Calculated properties

Within r2SCAN+rVV10, W(110) on MgCO3(10−14) (calcite structure) is found to have a spacing of 2.15 Å.

Within HSE06 + spin-orbit coupling, the junction between Ge and AlGaAs (Al fraction 0.4375) grown on Ge(110) is found to have a hole barrier from the first layer into the second of 0.877 eV, a calculated first layer's gap of 0.716 eV and a calculated second layer's gap of 1.923 eV.

Within r2SCAN+rVV10, hexagonal TaSi2(0001) on a rhombohedral MgB9N(0001) substrate (remark: this method failed a lab check: work of separation) is found to have a work of separation of 3.39 J/m².

Within a dielectric-dependent hybrid + spin-orbit coupling, β-Al0.75Ga1.25O3/β-AlGaO3 on β-Al0.75Ga1.25O3(−201) (remark: this method failed a lab check: barrier for holes) is found to have a hole barrier from the first layer into the second of 0.067 eV.

crystalline Ti3W on a-HfO2, interfacial oxygen 2 nm⁻² was studied in DFT-r2SCAN (remark: a learned potential made the glass; this method failed its lab check), where its effective work function equals 3.620 eV.

the junction between BiGaO3 and Ba0.5Sr0.5TiO3 grown on SrTiO3(001) was studied in a dielectric-dependent hybrid + spin-orbit coupling, where its hole barrier from the first layer into the second equals 0.528 eV, its calculated first layer's gap equals 3.188 eV and its calculated second layer's gap equals 3.300 eV.

Pt2Si/Cd2SeTe(001) was studied in DFT-r2SCAN, where its interface energy equals 1.03 J/m².

amorphous Sc0.7Ga0.3O1.5 on InGaAs2 was studied in r2SCAN with hybrid band edges (remark: a learned potential made the glass; this method failed its lab check), where its electron barrier equals 2.447 eV and its hole barrier equals 2.742 eV.

Within DFT-r2SCAN, substitutional Sb on the Ge site at the GaAs/Ge(110) interface (1.46×10¹⁴ per cm²) is found to have a segregation energy (from the interior of Ge) of -0.04 eV.

the junction between GaAsP (P fraction 0.1875) and Ge grown on Ge(110) was studied in HSE06 + spin-orbit coupling, where its hole barrier from the first layer into the second equals -0.645 eV, its calculated first layer's gap equals 1.440 eV and its calculated second layer's gap equals 0.716 eV.

Within DFT-HSE06, Y substituting for Ti at the interface between C49-TiSi2(010) and Si0.5Ge0.5(001) (1.62×10¹⁴ per cm²) (remark: an idealized interface; the same calculation in r2SCAN failed its lab check) is found to have an electron barrier of 0.47 eV and a hole barrier of 0.46 eV.

orthorhombic CaNb2O6(010) grown on cubic BeSe(110) was studied in r2SCAN+rVV10 with HSE06 band edges, where its valence offset (film less substrate) equals -3.49 eV and its conduction offset (film less substrate) equals -1.54 eV.

hexagonal AuSn(10-11) on a trigonal PtS2(0001) substrate was studied in r2SCAN+rVV10 (remark: this method failed a lab check: work of separation), where its work of separation equals 0.66 J/m².

Within HSE06 + spin-orbit coupling, the junction between AlGaSb (Al fraction 0.4375) and InAlAs (In fraction 0.5625) grown on InAs(001) is found to have an electron barrier from the first layer into the second of -0.734 eV, a hole barrier from the first layer into the second of 0.557 eV, a calculated first layer's gap of 1.113 eV and a calculated second layer's gap of 0.936 eV.

orthorhombic Sr2Ge(001) on an orthorhombic LaBO3(100) substrate was studied in r2SCAN+rVV10, where its work of separation equals 1.44 J/m², its shortest distance across equals 2.43 Å and its interface dipole equals -0.05 eV.

HfTi on a-SiO2 was studied in r2SCAN with HSE06 band edges (remark: a learned potential made the glass; doubtful), where its hole barrier equals 5.535 eV.